Simulation summary

* 4H-SiC [P63mc], Y on C's site, 4H polytype, quasi-cubic (k) C site, charge +2, 1 unpaired electron, Y relaxed off the site, no free-carrier scattering, averaged over directions: HSE06 (partly with r2SCAN force constants) + T-matrix and Boltzmann transport (remark: the same calculation in r2SCAN missed its lab check on dopants that give free carriers; the defect's scattering is probably a little low; leaves out scattering by the defect's spin or reorientation; from a small supercell, whose images affect the defect strongly) κ<sub>lat</sub>(300 K) at a defect concentration of 1×10¹⁷ cm⁻³ 466 W/m·K, lattice component of the thermal conductivity at room temperature with 1 × 10¹⁸ defects per cm³ 429 W/m·K, κ<sub>ph</sub> (T = 300 K, n<sub>def</sub> = 1 × 10¹⁹ cm⁻³) 283 W/m·K, lattice thermal conductivity at room temperature for a defect concentration of 1 × 10²⁰ cm⁻³ 114 W/m·K